Computed values

- the reaction Ti(Cp)* + H* → Ti* + CpH* on N/Ti-terminated TiN(100): r2SCAN+rVV10//rev-vdW-DF2 (remark: the same calculation in rev-vdW-DF2 missed its lab check; a lower minimum lies just before the saddle; the top lies below the separated reactants or products) activation energy relative to the separately adsorbed reactants 2.47 eV